| Compound | System | Method | Remark | Computed post-reaction bandgap of the thin slab with surface states included and any volatile product desorbed [eV] | E_HOMO (slab, vs. vacuum, after reaction, any gas product removed) [eV] | Energy of the slab's lowest unoccupied state relative to the vacuum level after reaction and removal of any gas-phase product [eV] |
|---|---|---|---|---|---|---|
| (101) face of α-cristobalite (SiO2) bearing 4.9 single silanols (≡Si–OH) per square nanometre | reaction Zn-O-H* + InMe3 → Zn-O-InMe2* + CH4 (next cycle's ligand exchange; following O-H* + ZnMe2 → O-ZnMe* + CH4 and then O-ZnMe* + H2O → O-Zn(OH)* + CH4; the grafted Zn is bonded to one O and one OH of the surface), 1.63 nm² cell | HSE06-D3(BJ)//r2SCAN+rVV10 | other bonds change too | 5.95 | -7.47 | -1.52 |